Simulation summary

We ran HSE06 ΔSCF on r²SCAN+rVV10 geometries on a surface Si atom (bonded to 3 Si, and to O of the adsorbate; 1.4 Å below the adsorbate-free surface's top heavy atom) beside reacted AlMe2(OiPr) (turned into C5H13AlFO (with F from the slab, on Si)) on F-terminated Si(100)-(2×1) (one F per dimer atom) (θ = 0.85 nm⁻²) (remark: its lab check passed, but had no case like this; other products may be lower) and found that its Si 2p3/2 binding energy (referenced to the vacuum level of the adsorbate-free surface, calibrated to one measured line) is 106.90 eV and its E$_{B}$(Si 2p3/2) − E$_{B}$(substrate Si 2p3/2) is 1.18 eV.

We ran ωB97M-V/C-PCM//B3LYP-D4 on the aqueous oxidation of the Si-H bond of SiH-H on an edge of a ten-atom cage cut from silicon and capped with H, as on a (100) face (a cluster model of silicon) by peracetic acid (microsolvated by 3 additional H2O, c(etchant) = 1 mol/L, oxidation in multiple steps) (remark: this method missed its lab check; in ωB97M-V/SMD it lies below a neighboring minimum, so is no barrier from that side) and found that its G$_{rel}$ of the 1st TS (Si–O formation with 2-fold H transfer, 25 °C, separated reactants as reference) is 100.8 kJ mol⁻¹.

When a surface Ru atom (bonded to 9 Ru, and to C of the adsorbate; level with the adsorbate-free surface's top heavy atom; one of 3 alike) beside intact adsorbed benzene on adsorbate-free Ru(0001) (θ = 0.99 nm⁻²) is calculated with r²SCAN on r²SCAN+rVV10 geometries, the ground-state Bader charge of Ru is 0.10 e and the Bader charge of Ru with the core hole (hole charge included) is -0.20 e.

When the formation of Al(CH$_{3}$CH(CH$_{2}$)CH$_{3}$)2* and acac* from (acac)Al(CH$_{3}$CH(CH$_{2}$)CH$_{3}$)2* on NiAl(110) terminated by both Al and Ni atoms (acac: acetylacetonate) is calculated with RPBE//rev-vdW-DF2 (remark: only an estimate, as no saddle converged; the reactant is unbound in this method, so this means little), the activation energy from the adsorbed reactant is 0.82 eV.

We ran HSE06 hybrid DFT on O vacancy close to the GaN(0001)/Al$_{2}$O$_{3}$ interface (3.1 Å into amorphous Al$_{2}$O$_{3}$ from interface 1 (Ga face, (0001), of GaN), site bonded to 3 Al) (remark: one site in one model; a metastable level; not converged with the cell's size; a lower structure may be missing; this method missed its lab check; includes rebonding) and found that its defect transition level above the valence band of GaN for charge +1 → +2, without lattice relaxation after the transition is 0.58 eV, its relaxation energy after the vertical transition from charge +1 to +2 is 2.29 eV and its ΔQ = (Σ m$_{i}$ ΔR_i²)^½ between charge states +2 and +1 is 13.5 amu^½ Å.

When an unsupported 6-cation-layer ZrO$_{2}$ (-111) slab cleaved from the monoclinic P21/c phase (bare, doped with 2 N for O and 1 O vacancy per 44 Å² cell, dopants in the outermost cation layer) is calculated with r²SCAN+rVV10 (remark: this method missed its lab check), the E$_{seg}$ relative to the film center (negative favors segregation) is -0.543 eV per N.

When fluorine substituting for oxygen in amorphous InGaZnO$_{4}$ (at an O site originally bonded to In at 2.06 Å, Zn at 2.16 Å, In at 2.21 Å, In at 2.24 Å, Fermi level at the conduction band minimum, against ½F2 and ½O2) is calculated with HISS (remark: a learned potential made the glass; not checked against measurements; one site in one model; includes a lasting rearrangement of the glass), the charged-state formation energy (q = -1) is 1.55 eV.

We ran r2SCAN meta-GGA on Y on Zr's site in HfZrO4 [Pc] (polar orthorhombic phase, Hf and Zr in alternate (001) planes, charge -1) (remark: such values missed their lab check) and found that its defect-induced change in the 1s binding energy of one oxygen atom 3.5 Å from the center of the defect (initial-state model, relative to the perfect crystal) is -0.13 eV and its defect-induced change in the 1s binding energy of one oxygen atom 3.6 Å from the center of the defect (initial-state model, relative to the perfect crystal) is -0.15 eV.

We ran r²SCAN+rVV10 on the band of the scissor of NH2 bonded to Si (3 modes per cell) at the reacting site before the step N-H* + HfCp(NMe2)3 → N-Hf(C5H5)(NMe2)2* + HNMe2 on β-Si3N4(0001) with 6.0 NH2 and 6.0 NH per nm² (1.5 nm² cell) (remark: such values missed their lab check in r2SCAN+rVV10) and found that its ω$_{harm}$ (lowest mode of the band) is 1524 cm^-1, its harmonic wave number of the uppermost mode in the band is 1532 cm^-1, its band position in the harmonic approximation with the electric vector perpendicular to the surface is 1532 cm^-1 and its harmonic wavenumber for an electric field parallel to the surface is 1525 cm^-1.

We ran harmonic transition-state theory on optB88-vdW//rev-vdW-DF2 on SiCl$_{3}$N(C(CH$_{3}$)(NCH(CH$_{3}$)$_{2}$))(CH(CH$_{3}$)$_{2}$)* → iPr-amd* + SiCl$_{3}$* on the Si-terminated CoSi$_{2}$(111) surface (iPr-amd: N,N'-diisopropylacetamidinate) (remark: the same calculation in rev-vdW-DF2 missed its lab check on barriers; a lower, chelated state may have been missed; a lower path, on which other bonds change too, may exist) and found that its lg(k$_{fwd}$/s⁻¹) at 200 °C is -11.6, its lg(k$_{fwd}$/s⁻¹) at 300 °C is -7.6 and its lg(k$_{fwd}$/s⁻¹) at 400 °C is -4.7.

When H$_{2}$O$_{2}$-mediated cleavage of the Zr–N bond in aqueous solution (O–O bond preserved, oxidised zirconium nitride surface modelled as a ZrF$_{3}$-NHZr(OH)$_{3}$ cluster) (3 additional explicit water molecules, 1 M etchant, pathway in which the metal first binds the incoming group) is calculated with ωB97M-V/C-PCM//B3LYP-D4 (remark: this method missed its lab check; in ωB97M-V/SMD it lies below a neighboring minimum, so is no barrier from that side; includes the metal's uptake of water; the metal may hold too few waters; forms with a further bridge, which can be much lower, were left out), the G(TS2) − G(separated reactants) for H transfer at 25 °C is -203.5 kJ mol⁻¹.

We ran r²SCAN+rVV10 on Pca2_1 Hf$_{0.5}$Zr$_{0.5}$O$_{2}$:(La,Ga) with 6.25% La and 6.25% Ga on the cation sublattice and 3.12% charge-compensating V_O on the O sublattice (fully relaxed, single Hf$_{14}$Zr$_{14}$La$_{2}$Ga$_{2}$O$_{62}$ SQS) and found that its mean q$_{B}$(La) is 2.14 e, its mean q$_{B}$(Hf) is 2.72 e, its mean q$_{B}$(Zr) is 2.68 e, its mean q$_{B}$(Ga) is 2.00 e and its mean q$_{B}$(O) is -1.35 e.

When the gas-phase dissociation Hf(CF3)(OMe)3⁻ → Hf(OMe)3 + CF3⁻ is calculated with ωB97M-V//ωB97X-D3(BJ) (remark: not checked against measurements; the ion is at best metastable; a dipole-bound anion wouldn't show in this basis), the ΔE$_{diss}$(0 K) is 1.79 eV.

We ran a collision-limit estimate on ωB97M-V//PBE0-D3(BJ) on the gas-phase reaction BiMe2(NiPr2) → BiMe2 + NiPr2 (remark: not checked against measurements) and found that its log10(k∞,max/s⁻¹) at 200 °C is 0.9, its log10(k∞,max/s⁻¹) at 300 °C is 4.1 and its log10(k∞,max/s⁻¹) at 400 °C is 6.4.

When the reaction SiMe3(OMe) → SiMe3* + OMe* (SiMe3(OMe) = methoxytrimethylsilane) on a-Al$_{2}$O$_{3}$ (7.2 OH/nm²) (1.11 nm² supercell, gas pressure 10 Pa) is calculated with transition-state theory on optB88-vdW//r²SCAN+rVV10 (remark: r2SCAN+rVV10 missed its lab check on sticking probabilities; one patch of a glass that a learned potential made; the product can fall back, so it assumes a further step that takes 1 s; the product is barely a minimum; the slab has a lower form; with estimated vibrations), the lg(r$_{net}$ / s⁻¹) per site, competing pathways excluded, T = 150 °C is -13.9, the lg(r$_{net}$ / s⁻¹) per site, competing pathways excluded, T = 250 °C is -14.2, the lg(r$_{net}$ / s⁻¹) per site, competing pathways excluded, T = 350 °C is -14.3 and the lg(r$_{net}$ / s⁻¹) per site, competing pathways excluded, T = 450 °C is -14.4.

We ran r2SCAN meta-GGA on an O atom (bonded to 3 In; 3.58 Å from the defect) at interstitial H (charge -1; as a hydroxyl; nearest metals Zn at 2.7 Å, In at 2.8 Å, In at 2.8 Å, In at 2.8 Å and Zn at 2.9 Å) in a-InGaZnO (In:Ga:Zn = 5:1:3) (remark: not checked against measurements; a learned potential made the glass; it may ionize in a larger cell; metals trap two of the electrons, and in HSE06 such forms are almost never as stable as charge +1; includes a lasting rearrangement of the glass; without the cell's charged background, about 0.2 eV higher per unit of positive charge; with the core hole its sign may differ) and found that its O 1s binding energy shift in the initial-state approximation, relative to the O mean in the pristine film is -0.19 eV and its initial-state oxygen 1s core-electron binding energy minus that of the same atom without the defect is 0.20 eV.